DFT results

Mn₁₅WO₃₂ [#69]
functional: r2SCAN+U
remark: the magnetic order is undecided
maximum magnetic moment on an individual atom: 2.76 μ_B
saturation magnetic polarisation J_s: 0.07 T
absolute value of the spin polarization at E_F: 18 %
energy gain of the FM state over the most stable alternative spin configuration: -5 meV per magnetic atom

MgOs₂O₆ [#136]
functional: r²SCAN
maximum magnetic moment on an individual atom: 1.03 μ_B
saturation magnetic polarisation J_s: 0.00 T
energy gain of the FM state over the most stable alternative spin configuration: -145 meV per magnetic atom

Li2Cu9NiGa4S16 [P-42m]
functional: r²SCAN
maximum magnetic moment on an individual atom: 0.77 μ_B
saturation magnetic polarisation J_s: 0.00 T
absolute value of the spin polarization at E_F: 0.00 %
energy gain of the FM state over the most stable alternative spin configuration: -6 meV per magnetic atom

MnNiZn [Cmcm]
functional: r²SCAN
remark: the magnetic order is undecided
maximum magnetic moment on an individual atom: 3.60 μ_B
saturation magnetic polarisation J_s: 1.25 T
absolute value of the spin polarization at E_F: 16 %

Gd₈W₉Mo₃O₄₈ [#146]
functional: HSE
remark: the magnetic order is undecided
maximum magnetic moment on an individual atom: 6.87 μ_B
saturation magnetic polarisation J_s: 0.00 T

CuAmO₂ [#166]
functional: r2SCAN+U
maximum magnetic moment on an individual atom: 5.44 μ_B
saturation magnetic polarisation J_s: 0.00 T
energy gain of the FM state over the most stable alternative spin configuration: -3 meV per magnetic atom

CaVO₃ [#14]
functional: r2SCAN+U
maximum magnetic moment on an individual atom: 0.84 μ_B
saturation magnetic polarisation J_s: 0.22 T
energy gain of the FM state over the most stable alternative spin configuration: 7 meV per magnetic atom

VF₂ [#31]
functional: r2SCAN+U
maximum magnetic moment on an individual atom: 2.29 μ_B
saturation magnetic polarisation J_s: 0.00 T
energy gain of the FM state over the most stable alternative spin configuration: -5 meV per magnetic atom

WBO4 [I41/amd]
functional: r2SCAN+U
maximum magnetic moment on an individual atom: 0.49 μ_B
saturation magnetic polarisation J_s: 0.00 T
energy gain of the FM state over the most stable alternative spin configuration: -43 meV per magnetic atom

HfZrRuTe [P4/nmm]
functional: r²SCAN
maximum magnetic moment on an individual atom: 0.68 μ_B
saturation magnetic polarisation J_s: 0.09 T
absolute value of the spin polarization at E_F: 10 %
energy gain of the FM state over the most stable alternative spin configuration: 7 meV per magnetic atom

TiV₇ [#229]
functional: r²SCAN
maximum magnetic moment on an individual atom: 1.32 μ_B
saturation magnetic polarisation J_s: 0.00 T
absolute value of the spin polarization at E_F: 0.00 %

hexagonal Ag₂O [#164]
functional: r2SCAN+rVV10
remark: the magnetic order is undecided
maximum magnetic moment on an individual atom: 0.24 μ_B
saturation magnetic polarisation J_s: 0.10 T
absolute value of the spin polarization at E_F: 43 %
energy gain of the FM state over the most stable alternative spin configuration: 3 meV per magnetic atom

FeSbO₃ [#8]
functional: r2SCAN+U
maximum magnetic moment on an individual atom: 3.80 μ_B
saturation magnetic polarisation J_s: 0.00 T
energy gain of the FM state over the most stable alternative spin configuration: -144 meV per magnetic atom

HoLuTcH₆ [#216]
functional: r²SCAN
remark: 4f moments left out; the magnetic order is undecided
maximum magnetic moment on an individual atom: 0.12 μ_B
saturation magnetic polarisation J_s: 0.09 T
absolute value of the spin polarization at E_F: 34 %
energy gain of the FM state over the most stable alternative spin configuration: 3.5 meV per magnetic atom

LiVS2 [R3m]
functional: r²SCAN
maximum magnetic moment on an individual atom: 1.24 μ_B
saturation magnetic polarisation J_s: 0.00 T
energy gain of the FM state over the most stable alternative spin configuration: -83 meV per magnetic atom

Zn₃FeSe₄ [#25]
functional: r²SCAN
maximum magnetic moment on an individual atom: 3.33 μ_B
saturation magnetic polarisation J_s: 0.00 T
energy gain of the FM state over the most stable alternative spin configuration: -93 meV per magnetic atom